compound & system & functional & remark & shortest bond length O-H [Å] & longest bond length O-H [Å] & bond length O-Al [Å] & shortest hydrogen-bond length from H to its acceptor (donated to O) [Å] \\
\hline
hydroxylated α-Al2O3(0001), with 5.1 terminal OH and 5.1 bridging OH per nm² & surface O atom (bonded to 2 H and Al; donating 2 H bonds to O; 0.3 Å below the adsorbate-free surface's top heavy atom) beside intact adsorbed acetylacetone (enol), coverage 0.73 per nm² & r2SCAN+rVV10 & a bond of the surface opens & 0.97 & 1.01 & 1.93 & 1.60 \\